{"formula": "rhombohedral SnPbTe2", "sg": "R3m", "xc": "r2SCAN+rVV10", "V/N [Å³ per atom]": 34}